Formula	Space group	System	Theory	Remark	Result
Ni$_{5}$PtFe$_{6}$	Cmmm	-	hybrid DFT (HSE06)	doubtful: the cells may be in different spin or electronic states, so their differences needn't come from the stated change	DOS near E$_{F}$ (about ±0.4 eV) 0.420 states/eV per atom; DOS spin polarization near E$_{F}$ -50.35 %; largest single-site spin moment (m$_{max}$) 3.345 Bohr magnetons
Ga$_{2}$BaB$_{2}$O$_{7}$	Cmcm	neutral B monovacancy, 24 atoms per supercell	r2SCAN+D3(BJ)	doubtful: the run may have ended in a false, metastable or unconverged electronic or spin state	calculated HOMO-LUMO energy gap ΔE$_{HL}$ 0.000 eV
SiGeSb$_{2}$Se$_{6}$	R3	-	LDA+SOC	-	calculated band-gap energy 0.16 eV
Al$_{4}$Ni$_{2}$Co$_{3}$Ru$_{3}$	P2/m	-	DFT (r2SCAN)	doubtful	E$_{form}$ -0.33 eV/atom